Calculated properties

| Crystal | Symmetry | Method | Result |
|---|---|---|---|
| tetragonal LaFe<sub>9</sub>Si<sub>4</sub> | I4/mcm, no. 140 | DFT (r2SCAN) | shear modulus 64 GPa; Young's modulus 162 GPa |
| monoclinic Na<sub>2</sub>LiBiO<sub>4</sub> | P2/c, no. 13 | r2SCAN+rVV10 | formation energy -1.62 eV/atom |